Simulation summary

| Crystal | Symmetry | Functional | Remark | Energy of mixing from CsRbPdCl6 and CsRbPdBr6 in the F-43m structure [meV/atom] |
|---|---|---|---|---|
| CsRbPdBr3Cl3 | C2 | PET-OMAD-S+D3(BJ) (machine-learned potential) | doubtful: the cell and its end members may not have kept one structure | 4.054 |